| formula | case | method | remark | electron binding energy of occupied level 2, numbered downward from the highest with degenerate levels taken together [eV] | electron binding energy of occupied level 3, numbered downward from the highest with degenerate levels taken together [eV] | electron binding energy of occupied level 4, numbered downward from the highest with degenerate levels taken together [eV] | electron binding energy of occupied level 5, numbered downward from the highest with degenerate levels taken together [eV] | electron binding energy of occupied level 6, numbered downward from the highest with degenerate levels taken together [eV] | electron binding energy of occupied level 7, numbered downward from the highest with degenerate levels taken together [eV] |
|---|---|---|---|---|---|---|---|---|---|
| gaseous ZnH(vinyl) | name: hydrido(vinyl)zinc | G0W0@ωB97X-D3(BJ)//ωB97X-D3(BJ) | not checked against measurements | 12.0 | 13.9 | 15.4 | 17.1 | 17.2 | 18.8 |